First-principles data

| Compound | Method | Shortest bond from adsorbate C to surface Rh [Å] | Shortest bond from adsorbate O to surface Rh [Å] | Longest C-C bond length within the adsorbate [Å] | C-O bond length within the adsorbate [Å] |
|---|---|---|---|---|---|
| cyclo[C(CHC)CH(O)CHCHCH]* on Rh(100) | rev-vdW-DF2 | 1.96 | 2.08 | 1.53 | 1.42 |